Computed values

Task: estimate the rigid-ion Morse (force field) result for MgZnO2 in P-4m2 (+2.4% biaxial strain in the (100) plane, other dimensions held).
Answer: energy relative to the unstrained structure 12.33 meV/atom and average in-plane normal stress (+ tensile, − compressive) 6.573 GPa

Task: estimate the rigid-ion Morse (force field) result for ordered Sn₀.₅Ge₀.₅O₂ in Pmn2₁ (+2% uniaxial strain along [100]).
Answer: energy relative to the unstrained structure 4.567 meV/atom and uniaxial stress (+ tensile, − compressive) 6.790 GPa

Task: estimate the PBEsol result for a nanosheet of As₂Se₃ (+2.4% biaxial strain in its plane).
Answer: energy relative to the unstrained structure 5.965 meV/atom and mean in-plane stress (σ_xx + σ_yy)/2 (negative in compression) 0.786 N/m

Task: estimate the EAM (force field) result for WMo₅ in P2/m (-0.5% uniaxial strain along [100]).
Answer: energy relative to the unstrained structure 0.393 meV/atom and uniaxial stress (+ tensile, − compressive) -1.615 GPa

Q: What does PBEsol give for ordered Sc₀.₆Al₀.₄N in R3̄m (-1.5% uniaxial strain along [0001])?
A: The energy relative to the unstrained structure is 3.455 meV/atom and the uniaxial stress (+ tensile, − compressive) is -7.122 GPa.

Task: estimate the PET-OMAD-S (machine-learned potential) result for Ta3V in P2/m (+1.6% biaxial strain in the (001) plane).
Answer: energy relative to the unstrained structure 3.289 meV/atom and average in-plane normal stress (+ tensile, − compressive) 2.048 GPa

Task: estimate the PET-OMat-S (machine-learned potential) result for LiMg2 in P63/mmc (+2% uniaxial strain along [0001]).
Answer: energy relative to the unstrained structure 1.469 meV/atom and uniaxial stress (+ tensile, − compressive) 1.066 GPa

Task: estimate the PBE result for NaLaZr₂O₆ in Imm2 (+3.6% shear strain between [010] and [001]).
Answer: energy relative to the unstrained structure 3.684 meV/atom and shear component of the stress tensor 2.360 GPa